Simulation summary

| crystal | symmetry | system | method | electron affinity [eV] |
|---|---|---|---|---|
| Ba2YO3F | P4/nmm, no. 129 | (100) face, 6.5 Å film | r²SCAN+D3(BJ) | 0.9 |